Computed values

Compound & Space group & Case & Theory & Remark & Result & measured \\
\hline
layered hexagonal phase of GaN containing calcium at 16.7% and tantalum at 8.33% of the cation sites, constrained to stay flat & - & stress-free, Ga$_{36}$Ca$_8$Ta$_4$N$_{48}$ SQS supercell, one configuration & r2SCAN & not checked against measurements & a-axis lattice parameter 3.468 angstrom; c-axis length 4.652 angstrom & - \\
polar orthorhombic (Pca21) ZrO2 with Al on 3.12% of the cation sites and F on 1.56% of the anion sites & - & stress-free, one quasi-random Zr31AlO63F cell & r²SCAN+rVV10 & not checked against measurements & a-axis lattice parameter 5.275 angstrom; cell parameter b 5.049 angstrom; c-axis length 5.080 angstrom & - \\
polar orthorhombic (Pca21) ZrO2 with Y on 6.25% of the cation sites and compensating vacancies on 1.56% of the O sites, with the dopants filling adjacent cation planes in turn, normal to the polar phase's b axis & - & stress-free, Zr30Y2O63 cell & HSE06 & not checked against measurements & a-axis lattice parameter 5.280 angstrom; cell parameter b 5.073 angstrom; c-axis length 5.109 angstrom & - \\
Cd-doped wurtzite ZnO with Cd on 25% of cation sites & - & stress-free, Zn$_{36}$Cd$_{12}$O$_{48}$ SQS supercell, one configuration & HSE06 & not checked against measurements & a-axis lattice parameter 3.341 angstrom; c-axis length 5.336 angstrom & - \\
rutile TiO2 with 1 Pb for Ti and 2 interstitial H in 8 formula units & - & lowest arrangement found, stress-free, space group Cm, the ideal rutile cell's axes a ≤ b & PBEsol & not checked against measurements & cell length a 4.856 angstrom; unit-cell edge length b 5.089 angstrom; cell length c 2.986 angstrom; volume per formula unit 36.37 Å3; maximum deviation of the cell angles from 90° 9.7 ° & - \\
SrTiO$_3$ in its perovskite form & - & (110) film at +2% biaxial strain, space group Cc, pseudocubic axes a ≤ b & LDA & not checked against measurements; its symmetry isn't settled & cell length a 3.867 angstrom; unit-cell edge length b 3.867 angstrom; cell length c 3.931 angstrom; volume per formula unit 58.75 Å3; mean bridging-anion bond angle between neighbouring octahedra 170.1 °; maximum deviation of the cell angles from 90° 1.9 ° & - \\
wurtzite AlN with Ca on 16.7% of the cation sites and Si on 16.7% of the cation sites & - & (0001) film at -1% biaxial strain, one quasi-random Al32Ca8Si8N48 cell & r²SCAN+rVV10 & not checked against measurements & a-axis lattice parameter 3.149 angstrom; c-axis length 5.112 angstrom & - \\
polar Pca2₁ ZrO$_2$ containing Er on 6.25% of cation sites together with compensating O-site vacancies on 1.56% of O sites & - & film orientation (111), +2% biaxial strain, Zr$_{30}$Er$_2$O$_{63}$ simulation cell, one quasi-random structure & PBEsol & not checked against measurements & a-axis lattice parameter 5.302 angstrom; cell parameter b 5.106 angstrom; c-axis length 5.130 angstrom & - \\
B1-phase AlN with Cr occupying 41.7% of cation sites & - & stress-free, Al$_{28}$Cr$_{20}$N$_{48}$ SQS supercell, one configuration & r²SCAN+rVV10 & not checked against measurements; an electronic state is unsure & a-axis lattice parameter 4.098 angstrom & - \\
layered hexagonal GaN alloyed with Lu (50% of the cation sublattice), flat layers imposed & - & stress-free, Ga$_{24}$Lu$_{24}$N$_{48}$ SQS supercell, one configuration & r2SCAN & not checked against measurements & a-axis lattice parameter 3.618 angstrom; c-axis length 4.717 angstrom & - \\
β1-NiZn & P4/mmm & - & PBEsol & - & a-axis length 2.666 angstrom; unit cell dimension c 3.229 angstrom & a = 2.751, c = 3.211 Å (tetragonal) \\
SrTiO$_3$ perovskite with 2 Ga on Ti sites and 1 oxygen vacancy per 8 f.u. & - & lowest arrangement found, stress-free, space group Pmm2, pseudocubic axes a ≤ b ≤ c & r²SCAN+rVV10 & not checked against measurements; its symmetry isn't settled & cell length a 3.881 angstrom; unit-cell edge length b 3.883 angstrom; cell length c 3.902 angstrom; volume per formula unit 58.80 Å3; mean bridging-anion bond angle between neighbouring octahedra 173.7 ° & - \\
layered Ruddlesden-Popper perovskite Ca$_2$ZrO$_4$ & - & Pbca (No. 61), (001) film strained biaxially by +2%, axes of the Ruddlesden-Popper aristotype cell, a ≤ b & PBEsol & not checked against measurements & cell length a 4.123 angstrom; unit-cell edge length b 4.123 angstrom; cell length c 11.554 angstrom; volume per formula unit 98.20 Å3; mean bridging-anion bond angle between neighbouring octahedra 148.4 ° & - \\
Zn$_{0.67}$Mg$_{0.33}$O:Se (wurtzite, 2.08% of anion sites substituted) & - & stress-free, Zn$_{32}$Mg$_{16}$O$_{47}$Se SQS supercell, one configuration & LDA & not checked against measurements & a-axis lattice parameter 3.220 angstrom; c-axis length 5.138 angstrom & - \\
zinc blende Al0.75Sc0.25N with Ga on 50% of the cation sites & - & stress-free, one quasi-random Ga24Sc12Al12N48 cell & PBEsol & - & a-axis lattice parameter 4.555 angstrom & - \\
B1-phase Al$_{0.75}$Sc$_{0.25}$N with La occupying 8.33% of cation sites & - & stress-free, Al$_{32}$Sc$_{12}$La$_4$N$_{48}$ SQS supercell, one configuration & r2SCAN & not checked against measurements & a-axis lattice parameter 4.371 angstrom & - \\
orthorhombic Pca2_1 Hf$_{0.5}$Zr$_{0.5}$O$_2$ with Al and Ga on 6.25% and 6.25% of the cation sites and compensating V_O on 3.12% of the O sites & - & stress-free, Hf$_{14}$Zr$_{14}$Al$_2$Ga$_2$O$_{62}$ SQS supercell, one configuration & r2SCAN & not checked against measurements; the polar phase is strongly distorted & a-axis lattice parameter 5.270 angstrom; cell parameter b 5.019 angstrom; c-axis length 5.066 angstrom & - \\
polar Pca2₁ ZrO$_2$ containing Dy on 12.5% of cation sites together with compensating O-site vacancies on 3.12% of O sites & - & stress-free, Zr$_{28}$Dy$_4$O$_{62}$ SQS supercell, one configuration & r²SCAN+rVV10 & not checked against measurements; a more distorted form of the stress-free polar phase is lower & a-axis lattice parameter 5.287 angstrom; cell parameter b 5.104 angstrom; c-axis length 5.156 angstrom & - \\
layered hexagonal (held flat) Ga0.75Sc0.25N with Al on 16.7% of the cation sites & - & stress-free, one quasi-random Ga28Sc12Al8N48 cell & r2SCAN & - & a-axis lattice parameter 3.414 angstrom; c-axis length 4.511 angstrom & - \\
ferroelectric orthorhombic (Pca2_1) Hf$_{0.75}$Zr$_{0.25}$O$_2$ with 1.56% uncompensated oxygen vacancies (per O site) & - & stress-free, Hf$_{24}$Zr$_8$O$_{63}$ SQS supercell, one configuration & PBEsol & not checked against measurements & a-axis lattice parameter 5.235 angstrom; cell parameter b 5.026 angstrom; c-axis length 5.040 angstrom & - \\
layered hexagonal AlN alloyed with B (4.17% of the cation sublattice), flat layers imposed & - & pinned to the wurtzite polymorph's (0001) surface mesh, biaxial in-plane strain of -3%, cation disorder from a single Al$_{46}$B$_2$N$_{48}$ SQS & PBEsol & not checked against measurements & a-axis lattice parameter 2.998 angstrom; c-axis length 4.738 angstrom & - \\
polar orthorhombic (Pca21) Hf0.5Zr0.5O2 with N on 9.38% of the anion sites and compensating vacancies on 4.69% of the O sites & - & stress-free, one quasi-random Hf16Zr16O55N6 cell & LDA & not checked against measurements; a more distorted form of the stress-free polar phase is lower & a-axis lattice parameter 5.159 angstrom; cell parameter b 5.033 angstrom; c-axis length 5.035 angstrom & - \\
zb-AlN:Mg,V with Mg on 4.17% and V on 2.08% of cation sites & - & stress-free, Al$_{45}$Mg$_2$VN$_{48}$ SQS supercell, one configuration & PBEsol & not checked against measurements & a-axis lattice parameter 4.392 angstrom & - \\
perovskite SrTiO$_3$/BaZrO$_3$ (001) superlattice & - & 1 and 1 cation planes in turn, stress-free, space group Pc, pseudocubic axes a ≤ b & LDA & not checked against measurements & cell length a 4.009 angstrom; unit-cell edge length b 4.009 angstrom; cell length c 4.011 angstrom; volume per formula unit 64.45 Å3; mean bridging-anion bond angle between neighbouring octahedra 166.3 °; maximum deviation of the cell angles from 90° 0.2 ° & - \\